Computed values

Crystal, Case, Method, Remark, Result
pristine Ta(110), "C atom (in C6H14NSi; bonded to 3 H and C; one of 4 alike) of reacted SiH3(NiPr2) (split into C6H14NSi (on Ta) and 3 × H (on Ta)), adsorbate coverage of 0.81 per nm²", r²SCAN ΔSCF on r²SCAN+rVV10 geometries, "its lab check passed, but had no case like this; other products may be lower; the hole is probably overscreened in this small cell; a charge-transfer final state, so the main line may lie higher", "core-level C 1s binding energy (from the Fermi level, calibrated to one measured line) 284.61 eV"
pristine Cu(111), "C atom (bonded to 2 H, N and C) of intact adsorbed (3-aminopropyl)triethoxysilane, adsorbate coverage of 0.67 per nm²", r²SCAN ΔSCF on r²SCAN+rVV10 geometries, "its lab check passed, but had no case like this", "core-level C 1s binding energy (from the Fermi level, calibrated to one measured line) 285.83 eV"
hydroxylated (001) face of monoclinic-phase ZrO2 bearing 7.5 bridging OH groups per square nanometer, "C atom (in C6H16HfN2; bonded to 3 H and C; C-C 1.53 Å) of the adsorbed product of the step O-H* + O-Hf(NEtMe)3* → (O)2Hf(NEtMe)2* + HNEtMe (earlier: Hf(NEtMe)4 binds at O-H and loses NEtMe as HNEtMe), adsorbate coverage of 0.93 per nm²", r²SCAN ΔSCF on r²SCAN+rVV10 geometries, "its lab check passed, but had no case like this; the product may have lower forms", "core-level C 1s binding energy (from the vacuum level of the adsorbate-free surface, calibrated to one measured line) 289.39 eV"
hydroxylated (001) face of monoclinic-phase HfO2 bearing 7.6 bridging OH groups per square nanometer, "C atom (bonded to O and 2 C, and to O of the surface) of intact adsorbed hexafluoroacetylacetone (enol), adsorbate coverage of 0.95 per nm²", HSE06 ΔSCF on r²SCAN+rVV10 geometries, "its lab check passed, but had no case like this; at best metastable, as a reacted form is lower", "core-level C 1s binding energy (from the vacuum level of the adsorbate-free surface, calibrated to one measured line) 294.32 eV"
clean c-TaN(100) with a distorted structure, "C atom (bonded to 3 H and Al) of intact adsorbed AlMe2(OiPr), adsorbate coverage of 0.65 per nm²", r²SCAN ΔSCF on r²SCAN+rVV10 geometries, "its lab check passed, but had no case like this; the thin slab distorts; the surface is metastable, as it has a lower form; the slab is probably too thin, so it may be 0.4 eV off; the hole is probably overscreened in this small cell", "core-level C 1s binding energy (from the Fermi level, calibrated to one measured line) 284.77 eV"
a-InGaZnO4 with OH coverage of 6.9 nm⁻², "C atom (in C12H33N4Zr; bonded to 3 H and N; one of 4 alike) of reacted Zr(NEtMe)4 (turned into C12H33N4Zr (with H from the slab, on Ga and O)), adsorbate coverage of 0.43 per nm²", PBEsol ΔSCF on r²SCAN+rVV10 geometries, "its lab check passed, but had no case like this; one small patch, and a learned potential made the glass; the surface is metastable, as it has a lower form; other products may be lower", "core-level C 1s binding energy (from the vacuum level of the adsorbate-free surface, calibrated to one measured line) 289.89 eV"
(101) face of alpha-cristobalite SiO2 carrying 4.9 hydroxyls per square nanometre as single silanols, "C atom (in a molecule with no bond to the surface; bonded to H, 2 C and Zr; one of 5 alike) of intact adsorbed ZrCp(NMe2)3, adsorbate coverage of 0.61 per nm²", HSE06 ΔSCF on r²SCAN+rVV10 geometries, "its lab check passed, but had no case like this; at best metastable, as a reacted form is lower", "core-level C 1s binding energy (from the vacuum level of the adsorbate-free surface, calibrated to one measured line) 290.37 eV"
"Ge(100)-(2×1), with one OH and one H on each dimer, and every OH on the same side of the row", "C atom (in C4H10AlO; bonded to 3 H and Al) of the adsorbed product of the step O-H* + AlMe2(OiPr) → O-AlMe(OiPr)* + CH4, coverage 0.78 per nm²", PBEsol ΔSCF on r²SCAN+rVV10 geometries, "its lab check passed, but had no case like this; the product may have lower forms", "core-level C 1s binding energy (from the vacuum level of the adsorbate-free surface, calibrated to one measured line) 288.20 eV"